Simulation summary

Ti₃Zn₅ (Pmmm) / PET-OMat-S (machine-learned potential) / formation energy per atom: -0.19 eV atom⁻¹
Mg₂Ru₃O₈ (C2/m) / HSE06 (remark: doubtful) / formation energy per atom: -1.51 eV atom⁻¹
CoPdSi (P4/nmm) / r²SCAN / formation energy per atom: -0.47 eV atom⁻¹
Cs₂NaNF₆ (Fm-3m) / r²SCAN+D3(BJ) / formation energy per atom: -1.71 eV atom⁻¹
Sr₃TaN₃ (Cmcm) / BLYP (remark: doubtful: it includes the strain energy of another functional's geometry) / formation energy per atom: -1.32 eV atom⁻¹
Cu6Sn (R-3m) / SG4 / formation energy per atom: 0.01 eV atom⁻¹
Ga2AlNAs2 (P-3m1) / HSE06 (remark: doubtful: it includes the strain energy of another functional's geometry) / formation energy per atom: 0.14 eV atom⁻¹
TaRh (P4/mmm) / r²SCAN / formation energy per atom: -0.50 eV atom⁻¹
C₈H₆S₂ (P2₁/c) / r²SCAN+D4 / formation energy per atom: 0.01 eV atom⁻¹
Rh₂Co₂PtAl₅ (C2/m) / PBEsol / formation energy per atom: -0.85 eV atom⁻¹
KCu₂PO₄ (I-42m) / MACE-MPA-0 (machine-learned potential) / formation energy per atom: -1.57 eV atom⁻¹
Al4Se3S2 (C2/m) / PBEsol / formation energy per atom: -0.76 eV atom⁻¹
HfAu₄ (I4/m) / r²SCAN+SOC (remark: doubtful: it includes the strain energy of another functional's geometry) / formation energy per atom: -0.44 eV atom⁻¹
HfMnRhIr (P-42m) / SCAN+rVV10 (remark: doubtful: it includes the strain energy of another functional's geometry) / formation energy per atom: -0.85 eV atom⁻¹
Ca₂OSe (P4/nmm) / r²SCAN / formation energy per atom: -2.70 eV atom⁻¹
CsHN₂MoO₉ (P2₁/c) / mBEEF (remark: doubtful: it includes the strain energy of another functional's geometry) / formation energy per atom: -1.12 eV atom⁻¹
Ta₅WMn₄ (P4/mmm) / r²SCAN+rVV10 / formation energy per atom: -0.13 eV atom⁻¹
InAlTe2 (I4/mcm), started as I4/mcm / PET-MAD-S 1.6 (machine-learned potential) / formation energy per atom: -0.48 eV atom⁻¹
PtMo₂Se₄Te₂ (P-6m2) / r²SCAN (remark: doubtful: it includes the strain energy of another functional's geometry) / formation energy per atom: -0.46 eV atom⁻¹
Ag₅Al₆ (Immm) / MACE-MPA-0 (machine-learned potential) (remark: doubtful: it relaxed to a cell whose proportions differ from the given one's by over 8%) / formation energy per atom: 0.01 eV atom⁻¹
ZrNbHg₆ (Amm2) / PET-MAD-S 1.6 (machine-learned potential) / formation energy per atom: 0.08 eV atom⁻¹
Fe3PdNi12 (P4/mmm) / PBEsol / formation energy per atom: -0.05 eV atom⁻¹
Cd₇S₃SeTe₃ (R3m) / PBEsol / formation energy per atom: -0.38 eV atom⁻¹
LiScSeTe (R3m) / r²SCAN / formation energy per atom: -1.35 eV atom⁻¹
Li₄HfS₄ (I-42m) / WC / formation energy per atom: -1.40 eV atom⁻¹
Ba₂N (R-3m) / SevenNet-l3i5 (machine-learned potential) (remark: doubtful: it includes the strain energy of another functional's geometry) / formation energy per atom: -0.45 eV atom⁻¹
Pb₂Hg₂SeTe₃ (R-3m) / BEEF-vdW (remark: doubtful: it includes the strain energy of another functional's geometry) / formation energy per atom: -0.13 eV atom⁻¹
Ir2ZnAl (Pm-3m) / MACE-MPA-0 (machine-learned potential) / formation energy per atom: -0.59 eV atom⁻¹
RuMo₃ (P2₁/m) / r²SCAN / formation energy per atom: 0.25 eV atom⁻¹
Nb3PtS8 (P-3m1) / HSE06+D3(BJ) (remark: doubtful: it includes the strain energy of another functional's geometry) / formation energy per atom: -1.00 eV atom⁻¹
SrScAgTe₃ (Cmcm) / PET-OMAD-S (machine-learned potential) / formation energy per atom: -1.10 eV atom⁻¹
MgIr₂O₆ (P-42₁m) / N12 / formation energy per atom: -1.08 eV atom⁻¹